Compound & Space group & System & Functional & Result \\
\hline
Co$_{2}$Hf$_{3}$Ta$_{2}$ & No. 12 & at p = 4 GPa & r2SCAN meta-GGA & longest distance from Hf to its first shell of neighbours 3.280 Å; change in volume -2.362 % \\
HfNO$_{2}$Sc & No. 24 & biaxially strained by -1% in the (001) plane & HSE06 hybrid DFT & longest distance from Hf to its first shell of neighbours 2.202 Å; strain normal to the (001) plane 0.862 % \\
orthorhombic-I HfO2 & Pbca & +1% uniaxial strain along [100] & r2SCAN meta-GGA & longest distance from Hf to its first shell of neighbours 2.203 Å; mean transverse strain -0.230 % \\
HfO$_{5}$W & No. 6 & biaxially strained by +2% in the (001) plane & r2SCAN meta-GGA & longest distance from Hf to its first shell of neighbours 2.230 Å; strain normal to the (001) plane -1.108 % \\
GeHfPt & No. 62 & biaxially strained by +1.5% in the (010) plane & r2SCAN meta-GGA & longest distance from Hf to its first shell of neighbours 3.531 Å; strain normal to the (010) plane -1.476 % \\
C$_{3}$Hf$_{2}$Ru$_{2}$ & No. 12 & uniaxially strained by +1.5% along [001] & r2SCAN meta-GGA & longest distance from Hf to its first shell of neighbours 2.307 Å; mean transverse strain -0.402 % \\
Au$_{6}$HfMn & No. 12 & uniaxially strained by +3.6% along [010] & DFT (PBEsol) & longest distance from Hf to its first shell of neighbours 2.975 Å; mean transverse strain -1.425 % \\
Cl$_{2}$HfI$_{4}$Zr & No. 5 & biaxially strained by +2% in the (001) plane & r²SCAN+D3(BJ) & longest distance from Hf to its first shell of neighbours 2.509 Å; strain normal to the (001) plane -0.242 % \\